{"formula": "BaLaNO", "sg": "R3m, no. 160", "case": "(10-10)-plane biaxial strain: +1%", "xc": "PBEsol+D4", "V/N [Å^3/atom]": 19.3}
{"formula": "InN4Sc2Y", "sg": "Pmm2, no. 25", "xc": "HSE06 hybrid DFT", "calculated lowest direct band-gap energy E_dir [eV]": 1.821}